When the gas-phase oxidative addition Rh(EtCp)(CO) + GeH4 → RhH(EtCp)(GeH3)(CO) is calculated with ωB97X-D3(BJ), the Hirshfeld charge on the Rh in the first reactant is 0.21 e, the Ge-H distance (reacting bond in the second reactant) is 1.53 Å, the Ge-H Mayer bond order (reacting bond in the second reactant) is 0.96 and the Hirshfeld charge on the Ge in the second reactant is 0.24 e.